* trigonal Pt2Ga3 [No. 164], r²SCAN geometry: DFT (r2SCAN) ballistic conductance per unit area across the (0001) plane 0.353 ×10¹⁵ S/m², ballistic conductance per unit area across the (10-10) plane 0.535 ×10¹⁵ S/m², ballistic conductance per unit area across the (11-20) plane 0.524 ×10¹⁵ S/m², ballistic conductance per unit area across the (10-11) plane 0.493 ×10¹⁵ S/m²
* orthorhombic LuPdGa2 [No. 63], relaxed using the r2SCAN functional, a the shortest axis and b the longest: DFT (r2SCAN) ballistic conductance per unit area across the (111) plane 0.516 ×10¹⁵ S/m²